crystal & system & functional & remark & result \\
\hline
SiBr$_2$I$_2$* → SiBrI$_2$* + Br* on the Si-terminated Mo$_5$Si$_3$(110) surface & - & RPBE//rev-vdW-DF2 & not checked against measurements & reaction energy (each species adsorbed separately) -0.21 eV \\
CH$_3$CH$_2$CCHCCHCH* fragmentation step giving CHCHCCHC* + C$_2$H$_5$* on a CoSi$_2$(110) slab with an Co/Si mixed termination & - & optB88-vdW//rev-vdW-DF2 & not checked against measurements & reaction energy (each species adsorbed separately) 0.59 eV \\
CH$_3$OH(ads) → CH$_3$O(ads) + H(ads) on Ir(111) at a CH$_2$CHCH$_2$ precoverage of 2.9 nm⁻² & slab area 1.03 × 10⁻¹⁴ cm² per cell & optB88-vdW//rev-vdW-DF2 & not checked against measurements & reaction energy (each species adsorbed separately) -0.01 eV \\
Si$_{0.5}$Ge$_{0.5}$(100)-(2×1):H (one H per dimer atom) & etch step F2(g) → 2 F (together on its neighbour Si), with the surface's Si-Si and Si-Ge parted, and Si-Ge formed (the first reaction of F2 near the Si-Si back bond of (*Ge)(*GeH)(*Si)SiH), near the site: one Si that starts bonded to Si at 2.36, Si at 2.36, Si at 2.39 and Ge at 2.41 Å, 1.22 nm² cell & r2SCAN+rVV10 & not checked against measurements; one random arrangement of the alloy & reaction energy (from the separated reactants to the product) -6.00 eV \\
AlH$_2$(CH$_3$)(ads) → AlH$_2$(ads) + CH$_3$(ads) on NiAl(100) with Al termination & - & optB88-vdW//rev-vdW-DF2 & this method puts whole depositions too far uphill & reaction energy (each species adsorbed separately) -0.10 eV \\
amorphous Si$_3$N$_4$ with F and NH surface densities of 4.3 and 4.3 nm⁻², respectively & etch step F2(g) → F (on a further H) + F (on a further N), with the surface's N-H parted, which frees HF (the first reaction of F2 near the Si-N back bond of (*N)3SiF), near the site: one N that starts bonded to Si at 1.74, Si at 1.77 and Si at 1.79 Å, 1.16 nm² cell & HSE06-D3(BJ)//r2SCAN+rVV10 & not checked against measurements; its edge-sharing tetrahedra may be unusually reactive; one patch of a glass that a learned potential made; one site of one small amorphous model; the surface is metastable, as it has a lower form & reaction energy (from the separated reactants to the product) -1.95 eV \\
the reaction SiBr2I2* → SiBrI2* + Br* on Si-terminated HfSi(210) (axes b < c < a) & - & rev-vdW-DF2 & not checked against measurements; an adsorbate has partly split & reaction energy (each species adsorbed separately) -0.45 eV \\
Co(acac)2 + O → Co(acac) + CH$_3$C(O)$_2$CHC(CH$_3$)O, all adsorbed on Co(0001) & acac: acetylacetonate & r2SCAN+rVV10//rev-vdW-DF2 & this method puts whole depositions too far uphill; its magnetic state may differ from rev-vdW-DF2's & reaction energy (each species adsorbed separately) 0.31 eV \\
reaction Ru(C6H6)* → Ru(cyclo[CCHCHCHCHCH])* + H* on Al/Ru-terminated RuAl(110) & - & RPBE//rev-vdW-DF2 & this method puts whole depositions too far uphill; an adsorbate's ring lies on the surface, and has nearly left its metal & reaction energy (each species adsorbed separately) 0.25 eV \\
reaction Ti(N(CH3)2)2Cl2* → Ti(CH3NCH2)(N(CH3)2)Cl2* + H* on Si/Ti-terminated Ti5Si3(0001) & - & optB88-vdW//rev-vdW-DF2 & this method puts whole depositions too far uphill; the program warned about an electronic state & reaction energy (each species adsorbed separately) -1.10 eV \\
CH$_2$CHCH* → CHCHCH* + H* on the Al-terminated Ni$_2$Al$_3$(10$\bar{1}$1) surface & - & rev-vdW-DF2 & not checked against measurements & reaction energy (each species adsorbed separately) -0.25 eV \\
reaction Hf(cyclo[C(CH2)CHCHCHCH])* → Hf* + cyclo[C(CH2)CHCHCHCH]* on Hf/N-terminated HfN(100) & - & rev-vdW-DF2 & this method puts whole depositions too far uphill & reaction energy (each species adsorbed separately) 1.19 eV \\
SiHOC(CF$_3$)(CHC(CF$_3$)(O))* → SiOC(CF$_3$)(CHC(CF$_3$)(O))* + H* on Rh(100) & - & rev-vdW-DF2 & not checked against measurements & reaction energy (each species adsorbed separately) -0.31 eV \\
borosilicate glass with four B to 15 Si (modelled as Si30B8O72) & reaction Si-O + H2 → Si-H + H-O of one molecule with one Si-O bond, at one 1.63 Å bond picked as typical, with the attacked Si bonded to 4 O, and the leaving O to 2 Si at an angle of 126° to the bond & r2SCAN+rVV10 & this method missed its lab check on reaction energies; the glass is a bond-switching model & reaction energy (from the free gas and the empty glass, negative if favourable) 1.50 eV \\
the reaction cyclo[CCH(O)CHCHCH]* → cyclo[CCHCHCHCH]* + O* on Cu(111) & - & r2SCAN+rVV10//rev-vdW-DF2 & not checked against measurements & reaction energy (each species adsorbed separately) -0.41 eV \\
amorphous Zn2SiO4 & reaction Zn-O + HCl → Zn-Cl + H-O of one molecule with one Zn-O bond, lowest found in a search over such bonds & PBE0-D3(BJ) on r2SCAN+rVV10 geometries & the same calculation in r2SCAN+rVV10 missed its lab check on reaction energies; a learned potential made the glass; the search is unsure in glasses with a metal; the attacked bond doesn't fully break & reaction energy (from the free gas and the empty glass, negative if favourable) -2.17 eV \\
the reaction Al(CH3)3Br* + ZrBr3* → Al(CH3)2Br* + Zr(CH3)Br3* on Al-terminated D023-ZrAl3(110) & - & r2SCAN+rVV10//rev-vdW-DF2 & this method puts whole depositions too far uphill & reaction energy (each species adsorbed separately) -1.34 eV \\
amorphous SiO$_2$ surface with 4.1 OH groups per square nanometer & reaction O-H* + O-As(NMe2)2* → (O)2As(NMe2)* + HNMe2 (later ligand exchange; following O-H* + As(NMe2)3 → O-As(NMe2)2* + HNMe2; the grafted As is bonded to one O of the surface), simulation box cross-sectional area: 1.45 nm2 & HSE06-D3(BJ)//r2SCAN+rVV10 with a ωB97M-V cluster correction & not checked against measurements; one patch of a glass that a learned potential made & reaction energy (to the separated products) 0.51 eV; reaction energy (to the adsorbed products, before desorption) 0.26 eV; desorption energy of the gaseous product 0.25 eV \\
hydroxylated wurtzite ZnO(10-10), with 3.0 terminal OH, 3.0 bridging OH and 3.0 H2O per nm² & reaction O-H* + AlCl3 → O-AlCl2* + HCl (first ligand exchange), 1.34 nm² cell & r2SCAN+rVV10 & not checked against measurements & reaction energy (from the separated reactants to the separated products, at the best site found) -1.93 eV \\
the reaction SiH3CH3* → CH3* + SiH3* on Si-terminated NbSi2(10-12) precovered with 5.2 I per nm² & 1.53 nm² cell & rev-vdW-DF2 & not checked against measurements; the surface itself rearranges; an adsorbed state may be short-lived; the layer rearranges into a higher form than its reference, and a lower one may exist & reaction energy (each species adsorbed separately) -0.62 eV \\
Pt(CH$_3$)(CO)* → Pt(CO)* + CH$_3$* on Pt(111) & - & r2SCAN+rVV10//rev-vdW-DF2 & this method puts whole depositions too far uphill & reaction energy (each species adsorbed separately) 0.00 eV \\
the reaction SiH3Cl* → SiH2Cl* + H* on Si-terminated TaSi2(10-12) precovered with 11.8 Si per nm² & 1.53 nm² cell & RPBE//rev-vdW-DF2 & not checked against measurements & reaction energy (each species adsorbed separately) -1.20 eV \\
the reaction SiH3Cl* → SiH2Cl* + H* on Si-terminated IrSi(011) (axes b < a < c) precovered with 2.5 CH2CHCH2 per nm² & 1.57 nm² cell & rev-vdW-DF2 & not checked against measurements & reaction energy (each species adsorbed separately) -2.10 eV \\
the reaction CCCHC(CF)O* → CCCHC(C)O* + F* on Al/Cu-terminated θ-CuAl2(101) & - & rev-vdW-DF2 & not checked against measurements & reaction energy (each species adsorbed separately) -1.94 eV \\